The (010) surface of Nb3Rh2B4 (space group Immm) was studied in RPBE (remark: on (010), C next to Rh, O to Nb), where its energy of CO2's fragments side by side in RPBE equals -0.60 eV. Within RPBE, the (010) surface of MnPd4In (space group Cmcm) (remark: on (010), C next to Pd, O to Mn and Pd) is found to have an energy of CO2's fragments side by side in RPBE of 0.17 eV. The (0001) facet of Zn2Ti3Nb2N4 (zinc titanium niobium nitride) (space group #166) was studied in RPBE (remark: on (0001), C next to Zn, O to Nb and Zn), where its energy of CO2's fragments side by side in RPBE equals 0.62 eV. Within RPBE, the (110) surface of Pd2MnIn (space group Fm-3m) (remark: on (110), nearest to Mn) is found to have an energy of CO2's fragments side by side in RPBE of 0.85 eV. Within RPBE, the (10-1) surface of V2S3 (space group P21/m) (remark: on (10−1), C nearest to S, O to V) is found to have an energy of CO2's fragments side by side in RPBE of 1.01 eV. Within RPBE, the (013) facet of Mn-Pd compound MnPd2 (space group #62) (remark: on (013), nearest to Mn and Pd) is found to have an energy of CO2's fragments side by side in RPBE of -0.61 eV. Within RPBE, the (11-20) surface of NpMo6S8 (space group R-3) (remark: on (11−20), C next to Mo, O to Np) is found to have an energy of CO2's fragments side by side in RPBE of -0.28 eV. The (11-20) facet of Li-Rh-Pd-In compound Li3Rh3Pd2In2 (space group #166) was studied in RPBE (remark: on (11−20), C next to Rh, O to Li, Pd and Rh), where its energy of CO2's fragments side by side in RPBE equals -0.78 eV.